First-principles data

When Mg-V co-doped h-BN-like AlN (8.33% Mg, 4.17% V of cation sites), constrained to be planar (stress-free, one quasi-random Al42Mg4V2N48 cell) is calculated with r2SCAN+rVV10 (remark: not checked against measurements), the a lattice parameter is 3.311 angstrom and the cell length c is 4.156 angstrom. We ran DFT (PBEsol) on ZnO:Na (rock salt, 8.33 cation% Na, 4.17% of O sites vacant for charge compensation) (stress-free, one quasi-random Zn44Na4O46 cell) (remark: not checked against measurements) and found that its a lattice parameter is 4.287 angstrom. When (Mg, Sn)-codoped AlN in the rocksalt structure (25% and 25% of cation sites, respectively) (stress-free, one quasi-random Al24Mg12Sn12N48 cell) is calculated with DFT (r2SCAN) (remark: not checked against measurements), the a lattice parameter is 4.271 angstrom. We ran DFT (PBEsol) on SrZrO3 (perovskite, 8 f.u.) with Ga-for-Zr substitution (×1) and interstitial H (×1) (lowest arrangement found, stress-free, space group P1, pseudocubic axes a ≤ b ≤ c) (remark: not checked against measurements) and found that its unit cell parameter a is 4.063 angstrom, its lattice parameter b is 4.074 angstrom, its unit-cell dimension c is 4.089 angstrom, its volume per f.u. is 67.69 Å³, its mean octahedron–anion–octahedron bond angle is 155.6 deg and its max(abs(α − 90°), abs(β − 90°), abs(γ − 90°)) is 0.6 deg. We ran DFT-LDA on Ca5Hf4O13 in the Ruddlesden-Popper structure (stress-free, space group Cmc21, the ideal Ruddlesden-Popper cell's axes a ≤ b) (remark: this method missed its lab check) and found that its unit cell parameter a is 3.954 angstrom, its lattice parameter b is 3.954 angstrom, its unit-cell dimension c is 35.208 angstrom and its volume per f.u. is 275.09 Å³. When anatase-phase TiO2 with 1 Ti replaced by Gd and 1 O replaced by F in a cell of 16 formula units (lowest arrangement found, stress-free, space group Pm, the ideal anatase cell's axes a ≤ b) is calculated with DFT (PBEsol) (remark: not checked against measurements; functionals give different space groups), the unit cell parameter a is 3.774 angstrom, the lattice parameter b is 3.800 angstrom, the unit-cell dimension c is 9.813 angstrom, the volume per f.u. is 35.18 Å³ and the max(abs(α − 90°), abs(β − 90°), abs(γ − 90°)) is 0.1 deg. When anatase-structured TiO2–HfO2 ordered as a (100) superlattice (2 and 1 cation planes in turn, stress-free, space group Imma, the ideal anatase cell's axes) is calculated with r2SCAN+rVV10 (remark: not checked against measurements; functionals give different space groups), the unit cell parameter a is 3.841 angstrom, the lattice parameter b is 3.873 angstrom, the unit-cell dimension c is 9.853 angstrom and the volume per f.u. is 36.64 Å³. When a (111) superlattice of perovskite CaTiO3 and CaHfO3 (3 and 1 cation planes in turn, stress-free, space group P21/c, pseudocubic axes a ≤ b ≤ c) is calculated with DFT (PBEsol) (remark: not checked against measurements), the unit cell parameter a is 3.839 angstrom, the lattice parameter b is 3.854 angstrom, the unit-cell dimension c is 3.854 angstrom, the volume per f.u. is 57.01 Å³, the mean octahedron–anion–octahedron bond angle is 151.5 deg and the max(abs(α − 90°), abs(β − 90°), abs(γ − 90°)) is 1.3 deg. When wurtzite ZnS with Mg on 16.7% of the cation sites (stress-free, one quasi-random Zn40Mg8S48 cell) is calculated with hybrid DFT (HSE06) (remark: not checked against measurements), the a lattice parameter is 3.866 angstrom and the cell length c is 6.312 angstrom. When Sr/Zr co-doped BaTiO3 perovskite (6 Sr replacing Ba and 6 Zr replacing Ti per 8 f.u.) (one quasi-random cell, stress-free, space group Cc, pseudocubic axes a ≤ b ≤ c) is calculated with DFT-LDA (remark: not checked against measurements), the unit cell parameter a is 4.027 angstrom, the lattice parameter b is 4.027 angstrom, the unit-cell dimension c is 4.042 angstrom and the volume per f.u. is 65.57 Å³. When zinc blende AlN with Li on 4.17% of the cation sites and Ta on 4.17% of the cation sites (stress-free, one quasi-random Al44Li2Ta2N48 cell) is calculated with r2SCAN+rVV10 (remark: not checked against measurements), the a lattice parameter is 4.393 angstrom. We ran hybrid DFT (HSE06) on polar orthorhombic (Pca21) ZrO2 with Sc on 12.5% of the cation sites and W on 6.25% of the cation sites (stress-free, one quasi-random Zr26Sc4W2O64 cell) (remark: not checked against measurements) and found that its a lattice parameter is 5.274 angstrom, its lattice constant b is 5.039 angstrom and its cell length c is 5.071 angstrom. We ran r2SCAN+rVV10 on SrZrO3 perovskite with 2 Er on Zr sites and 1 oxygen vacancy per 8 f.u. (lowest arrangement found, stress-free, space group Pm, pseudocubic axes a ≤ b ≤ c) (remark: not checked against measurements) and found that its unit cell parameter a is 4.106 angstrom, its lattice parameter b is 4.131 angstrom, its unit-cell dimension c is 4.140 angstrom, its volume per f.u. is 70.23 Å³, its mean octahedron–anion–octahedron bond angle is 154.1 deg and its max(abs(α − 90°), abs(β − 90°), abs(γ − 90°)) is 0.6 deg. We ran r2SCAN+rVV10 on (Li, P)-codoped AlN in the rocksalt structure (16.7% and 16.7% of cation sites, respectively) (stress-free, one quasi-random Al32Li8P8N48 cell) (remark: not checked against measurements) and found that its a lattice parameter is 4.066 angstrom. We ran DFT-LDA on polar orthorhombic (Pca21) Hf0.5Zr0.5O2 with Pr on 12.5% of the cation sites and compensating vacancies on 3.12% of the O sites (stress-free, one quasi-random Hf14Zr14Pr4O62 cell) (remark: not checked against measurements) and found that its a lattice parameter is 5.226 angstrom, its lattice constant b is 5.060 angstrom and its cell length c is 5.109 angstrom. We ran DFT-LDA on (Ca, Sn)-codoped GaN in the rocksalt structure (16.7% and 16.7% of cation sites, respectively) (stress-free, one quasi-random Ga32Ca8Sn8N48 cell) (remark: not checked against measurements) and found that its a lattice parameter is 4.455 angstrom. We ran DFT (PBEsol) on Ba/Hf co-doped SrTiO3 perovskite (2 Ba replacing Sr and 2 Hf replacing Ti per 8 f.u.) (one quasi-random cell, stress-free, space group Cc, pseudocubic axes a ≤ b ≤ c) (remark: not checked against measurements) and found that its unit cell parameter a is 3.959 angstrom, its lattice parameter b is 3.959 angstrom, its unit-cell dimension c is 3.989 angstrom, its volume per f.u. is 62.53 Å³, its mean octahedron–anion–octahedron bond angle is 167.3 deg and its max(abs(α − 90°), abs(β − 90°), abs(γ − 90°)) is 0.2 deg. We ran DFT (r2SCAN) on Nb4N3 [I4/mmm, tetragonal] and found that its unit-cell parameter a is 4.394 angstrom and its cell length c is 8.611 angstrom. Experiment gives it a = 4.385, c = 4.31 Å (γ, tetragonal, nitrogen-poor form). When Pca2₁ Hf0.5Zr0.5O2 with 12.5% Ti on the cation sites ((001) film at -2% biaxial strain, one quasi-random Hf14Zr14Ti4O64 cell) is calculated with DFT (r2SCAN) (remark: not checked against measurements), the a lattice parameter is 5.161 angstrom, the lattice constant b is 4.909 angstrom and the cell length c is 5.106 angstrom.